Calculated properties

DyTiGe, slab model of the (001) surface, about 8 Å thick, with Sc for the outermost Dy; LDA (VWN); density of electronic states g(E) within roughly 0.2 eV on either side of the Fermi level: 0.950 states/eV per atom; highest spin magnetic moment among all atomic sites: 0.000 μB
Sc6MoAs2 (P-62m), manganese-on-scandium substitution (MnSc) (12-fold site), 1 in 18; r2SCAN+rVV10; density of electronic states g(E) within roughly 0.4 eV on either side of the Fermi level: 0.628 states/eV per atom; spin polarization near the Fermi level: -0.45 %; net spin magnetisation per cell: 4.318 μB; highest spin magnetic moment among all atomic sites: 4.006 μB
half-Heusler TaIrGe; r2SCAN meta-GGA; E_form: -0.70 eV atom⁻¹
Y2Pd4ZnSi3 (P-4m2), neutral silicon monovacancy (VSi) (5-fold site), 30-atom cell; HISS; density of electronic states g(E) within roughly 0.4 eV on either side of the Fermi level: 0.386 states/eV per atom
Mn3Si4 (I4/mmm); MACE-MPA-0 (machine-learned potential) (remark: without LO-TO splitting); highest phonon wavenumber at q = 0 (without LO–TO splitting): 334 cm⁻¹
Sn2PtS5Se (Cm); r2SCAN+D3(BJ); mean interlayer distance: 5.794 Å
LiBa2CuP2 (P-6m2), (11-20) facet, 6.4 Å film; HSE06 hybrid DFT; E_vac − E_VBM: 3.24 eV
SrSn2Te3 (P-3m1), neutral Sn vacancy, 24-atom cell; DFT (PBEsol); calculated width of the largest electronic gap close to EF: 0.872 eV; calculated HOMO-LUMO gap: 0.064 eV